DFT results

A C atom (bonded to H, 2 C and Hf; one of 5 alike) of intact adsorbed HfCp(NMe2)3 on (-111)-oriented monoclinic HfO2 after surface hydroxylation (2.3 × 10¹⁴ terminal and 2.3 × 10¹⁴ bridging OH groups/cm²) (θ = 0.76 nm⁻²) was studied in HSE06 ΔSCF on r2SCAN+rVV10 geometries (remark: not checked against measurements), where its C 1s binding energy shift relative to C bonded to H, 2 C and Hf in gas-phase HfCp(NMe2)3 equals 0.04 eV.
The band of the C-H stretch of CH bonded to two C (5 modes per cell) at the reacting site after the step Si-H* + SiPh(OMe)3 → Si-SiPh(OMe)2* + MeOH on Si(100)-(2×1), with one H on each dimer atom (1.2 nm² cell) was studied in rev-vdW-DF2 (remark: not checked against measurements; the product may have lower forms), where its IR band intensity per simulation cell (electric field along the surface normal) equals 7.0 km/mol.
the gas-phase dissociation W(O)Et4 → W(O)Et3 + C2H5 was studied in B2GP-PLYP-D3(BJ)//ωB97X-D3(BJ) (remark: not checked against measurements), where its bond dissociation energy at 0 K equals 1.92 eV.
Within rev-vdW-DF2, the reaction (CH3)2NNH2* → N(CH3)2* + NH2* on Mo(110) precovered with 1.7 PhEt per nm² (1.75 nm² cell, PhEt: ethylbenzene) (remark: this method missed its lab check on clean surfaces' barriers; the search may have missed a lower arrangement of the layer; the clean surface's cell may differ in width) is found to have a ΔETS relative to the clean surface (gas-phase reference for both) of 0.54 eV.